Crystal; Case; Method; Remark; log10 [δ_sD_s (cm³/s)] across [11-1], 100 °C, stoichiometric compound; log10 [δ_sD_s (cm³/s)] across [11-1], 300 °C, stoichiometric compound; log10 [δ_sD_s (cm³/s)] across [11-1], 400 °C, stoichiometric compound
W adatom on WSi2(112) (C11b, Si termination); surface reconstructed within the as-cleaved cell, lowest-energy structure found; r²SCAN + transition-state theory with r²SCAN vibrations; "this method missed its lab check on pure metals' adatoms; its lowest form is W on Si's site plus Si adatom; a lower path may exist; may depend on the cell's size; uses lower magnetic states in which it wasn't relaxed; this form of the face wouldn't be stable in equilibrium; may not be converged with the cell's size"; -61.6; -42.7; -37.5